Simulation summary

1. hydroxylated m-HfO2(-111) surface with terminal OH, bridging OH and H2O coverages of 2.3, 2.3 and 2.3 nm⁻², F atom (no bond to the surface; accepting an H bond from O) of reacted NF3 (split into FNO (with O from the slab, with no bond to the surface) and 2 × F (on Hf)), surface concentration Γ = 0.76 nm⁻²: PBEsol ΔSCF on r2SCAN+rVV10 geometries (remark: its lab check passed, but had no case like this; other products may be lower; less sure, as electrons probably drifted into a level that the hole pulls down; a charge-transfer final state, so the main line may lie higher) F 1s core-level binding energy (CLBE, from the surface's pre-adsorption vacuum level, aligned to one measured peak) 688.70 eV
2. clean Si0.5Ge0.5(100)-p(2×2) with buckled dimers, F atom (in FN; bonded to N) of reacted NF3 (split into FN (on Ge and Si), F (on Si) and F (on Ge)), surface concentration Γ = 0.82 nm⁻²: PBEsol ΔSCF on r2SCAN+rVV10 geometries (remark: one random arrangement of the alloy; other products may be lower; less sure, as electrons probably drifted into a level that the hole pulls down) F 1s core-level binding energy (CLBE, from the surface's pre-adsorption vacuum level, aligned to one measured peak) 689.47 eV